gaseous GeHFCl2⁻, doublet, anion of: dichlorofluorogermane by ωB97X-D3(BJ) -> angle F-Ge-H 102 °